Simulation summary

CrGaNiO4 in P4_122, No. 91 by r2SCAN+U -> bulk modulus B 214 GPa
Ni2BaF6 in Pnma, No. 62 by HSE06 -> calculated band gap E_g 6.33 eV
Cr5B3 in I4/mcm, No. 140, (110) face, spin-restricted by r2SCAN -> surface energy 3.88 J m-2
Mn2AlCr3Se8 in R-3m, (01-12) surface by r2SCAN (remark: may be polar) -> surface energy 0.73 J m-2
ThRu3C in Pm-3m, (221) surface by r2SCAN -> WF 3.87 eV
Sc4S3 in R-3m by r2SCAN -> ρ_calc 3.45 g cm⁻³, E_compound − E_competing phases 27 meV/atom, E_coh per atom 5.35 eV/atom, density of states at the Fermi level 0.44 per eV per atom
Ir4NaSb12 in Im-3, No. 204 by r2SCAN -> mean atomic volume 24.3 Å³/atom
LiSc4O5 in I4/m by r2SCAN+rVV10 -> ρ_calc 4.25 g cm⁻³, E_compound − E_competing phases 33 meV/atom, E_coh per atom 6.52 eV/atom, density of states at the Fermi level 0.29 per eV per atom
TiZr3O8 in Fmm2, No. 42, spin-restricted by HSE06 -> calculated E_g^dir 5.22 eV, ρ_calc 5.67 g cm⁻³
Bi3OTe3 in P63/m by r2SCAN+rVV10 -> shear elastic modulus 10 GPa, modulus of elasticity 29 GPa
MoKCs2Cl6 in Fm-3m, No. 225 by HSE06 -> Δn at 193 nm (HSE06 bands) 0.018, refractive index n at 193 nm from the HSE06 band structure 1.99
Zn2RhSc3 in P-3m1, No. 164 by r2SCAN -> mean atomic volume 17.8 Å³/atom